| compound | system | theory | remark | energy cost of releasing the etch product from the surface into the gas phase [eV] |
|---|---|---|---|---|
| α-AlF₃(011̄2) (CN = 5 site) | reaction AlH* + 2 F* → Al vacancy + AlHF2(g) at a top Al atom (originally bonded to 5 F), in-plane supercell area: 1.92 nm2 | RPBE//r2SCAN+rVV10 | not checked against measurements; a state may be metastable | 2.82 |
| amorphous HfF4 | reaction HfBr* + 3 F* → Hf vacancy + HfF3Br(g) at a top Hf atom (originally bonded to 6 F), 1.39 nm² cell | r2SCAN+rVV10 | not checked against measurements; one site of one small amorphous model | 3.00 |
| ScF3(100) at its sixfold site | reaction Sc(CH3)3* → Sc vacancy + Sc(CH3)3(g) at a top Sc atom (originally bonded to 6 F), 1.62 nm² cell | ωB97M-V//r2SCAN+rVV10 | not checked against measurements; includes a rearrangement of the surface; the vacancy's form may be peculiar to r2SCAN+rVV10 | 3.97 |
| LaF3(0001) | reaction La(HCOO)3* → La vacancy + La(HCOO)3(g) at a top La atom (originally bonded to 9 F), 1.33 nm² cell | r2SCAN+rVV10 | not checked against measurements | 6.28 |
| β-ZrF₄(100) + 1 ZrF₄ unit | reaction Zr(py)* + 4 F* → ZrF4(py)(g) (py = pyridine) at the added Zr atom (originally bonded to 6 F), in-plane supercell area: 1.54 nm2 | ωB97M-V//r2SCAN+rVV10 | not checked against measurements | 2.63 |
| MgCl₂ (101̄4) | reaction MgBr2* → Mg vacancy + MgBr2(g) at a top Mg atom (originally bonded to 5 Cl), in-plane supercell area: 1.56 nm2 | RPBE//r2SCAN+rVV10 | not checked against measurements | 1.69 |
| NiCl₂ (101̄4) | reaction Ni(C2H5)2* → Ni vacancy + Ni(C2H5)2(g) at a top Ni atom (originally bonded to 5 Cl), in-plane supercell area: 1.44 nm2 | HSE06-D3(BJ)//r2SCAN+rVV10 | not checked against measurements; includes a rearrangement of the surface | 1.87 |
| CuCl₂ (001) | reaction Cu(acac)* + Cl* → Cu vacancy + CuCl(acac)(g) at a top Cu atom (originally bonded to 4 Cl), in-plane supercell area: 1.67 nm2 | r2SCAN+rVV10 | not checked against measurements; a lower magnetic state may exist | 1.96 |